According to r2SCAN meta-GGA, orthorhombic YNiGe(100) (Pnma) (terminated by Y over NiGe) has a shift of the outer Y atoms toward the vacuum, relative to the slab midplane of -0.23 Å. According to r2SCAN meta-GGA, trigonal Sc2Hf3N4(0001) (P-3m1) (terminated by Hf over N) has a shift of the outer Hf atoms toward the vacuum, relative to the slab midplane of -0.04 Å. At the r2SCAN meta-GGA level, monoclinic Ba2Ca2Ni3C5(20-1) (C2/m) (terminated by half a plane of NiC over Ba) shows a shift of the outer Ni atoms toward the vacuum, relative to the slab midplane of -0.35 Å and a shift of the outer C atoms toward the vacuum, relative to the slab midplane of -0.19 Å. At the r2SCAN meta-GGA level, C49 HfSi2(001) (terminated by half a plane of HfSi2 over HfSi2) shows a shift of the outer Hf atoms toward the vacuum, relative to the slab midplane of -0.13 Å. According to r2SCAN+rVV10, monoclinic La6P5(131) (C2/m) (terminated by La6P5 over La6P5) has a shift of the outer P atoms toward the vacuum, relative to the slab midplane of 0.00 Å. According to r2SCAN meta-GGA, tetragonal CoPd8(110) (I4/mmm) (terminated by 3 Pd over CoPd2) has a shift of the outer Pd atoms toward the vacuum, relative to the slab midplane of -0.04 Å. According to r2SCAN meta-GGA, tetragonal FeNi4(101) (I4/m) (terminated by half a plane of Fe over Ni) has a shift of the outer Fe atoms toward the vacuum, relative to the slab midplane of -0.18 Å. At the r2SCAN meta-GGA level, orthorhombic RbOH(110) (Cmc2_1) (terminated by H over O) shows a shift of the outer H atoms toward the vacuum, relative to the slab midplane of 0.35 Å.